Calculated properties

cubic tin magnesium sulfide Sn₃MgS₄ (#221) / PBEsol / E_form: -0.6 eV per atom
hexagonal La-Pt-Bi compound La₂PtBi₂ (#194) / PBEsol / E_form: -1.0 eV per atom
tetragonal Ni-Cu-Al compound NiCu₄Al₂ (#107) / HSE06 (remark: doubtful: it includes the strain energy of another functional's geometry) / E_form: 0.0 eV per atom
hexagonal gallium aluminum antimonide GaAl₂Sb₃ (#186) / LDA (remark: doubtful: it includes the strain energy of another functional's geometry) / E_form: -0.1 eV per atom
Nb2CrMn (Fm-3m) / SevenNet-l3i5 (machine-learned potential) / E_form: 0.0 eV per atom
cubic Ru-Au compound RuAu₇ (#225) / LDA (remark: doubtful: it includes the strain energy of another functional's geometry) / E_form: 0.3 eV per atom
tetragonal AlIn₃As₂Sb₂ (#115) / BEEF-vdW / E_form: -0.2 eV per atom
trigonal titanium tungsten molybdenum selenide TiWMoSe₆ (#156) / OFR2 (remark: doubtful: it includes the strain energy of another functional's geometry) / E_form: -0.8 eV per atom
monoclinic barium manganese bismuth oxide BaMnBi₂O₈ (#12) / HSE06 / E_form: -1.2 eV per atom
monoclinic Ag₂MgSiOSe₃ (#8) / OFR2 / E_form: -0.8 eV per atom
NiAgGa4 (P4/mmm) / SevenNet-l3i5 (machine-learned potential) (remark: doubtful: it relaxed to a cell whose proportions differ from the given one's by over 8%) / E_form: -0.2 eV per atom
orthorhombic Cs₄Ge₂Cl₄IBr₃ (#38) / PBEsol / E_form: -1.5 eV per atom
rhombohedral silver lanthanum oxide AgLaO₂ (#166) / LDA (remark: doubtful: it includes the strain energy of another functional's geometry) / E_form: -2.4 eV per atom
FeB2 (Pmmn) / RPA@PBEsol (remark: doubtful: it includes the strain energy of another functional's geometry) / E_form: -0.2 eV per atom
tetragonal Fe-Pd compound Fe₇Pd (#139) / LDA / E_form: 0.1 eV per atom
monoclinic ordered GeS₀.₂Te₀.₈ (#12) / r2SCAN / E_form: 0.0 eV per atom